Simulation summary

Q: What does DFT (PBE) give for Ta3Mn4C7 [Cmcm]?
A: The magnetic moment is 0.15 μB per atom.

Task: estimate the vdW-DF-C09 result for TaMnB2 [Amm2] (biaxially strained by +0.75% in the (010) plane).
Answer: magnetic moment 0.41 μB per atom

Task: estimate the DFT (PBEsol) result for Mn2AuAl [Pmmm] (biaxially strained by +1.5% in the (001) plane).
Answer: magnetic moment 1.53 μB per atom

Q: What does PW91 give for Cr2Nb4C3 [P-3m1] (at the lattice parameters of Ta2Nb4C3)?
A: The magnetic moment is 0.00 μB per atom.

Q: What does r2SCAN meta-GGA give for MnSbO3F [P21/c]?
A: The magnetic moment is 0.00 μB per atom.

Q: What does HSE06 hybrid DFT give for Nd2AlGaO6 [R-3]?
A: The magnetic moment is 0.60 μB per atom.

Task: estimate the DFT (PBE) result for Ba2ZrRuO6 [Fm-3m] (biaxially strained by -1% in the (001) plane).
Answer: magnetic moment 0.20 μB per atom

Task: estimate the PBE+U result for EuPb6F12Br2 [P-6].
Answer: magnetic moment 0.33 μB per atom